{"formula": "MoO8W2", "sg": "Amm2, no. 38", "xc": "MGGAC", "density of states N(E) averaged over approximately E_F ± 0.4 eV [states/eV per atom]": 0.272}
{"formula": "AsSe2", "sg": "C2/m", "case": "Bi substituting for Se (next to 1 Se), 1 in 24", "xc": "vdW-DF", "remark": "doubtful: it includes the strain energy of another functional's geometry", "substitutional energy [eV]": 0.21}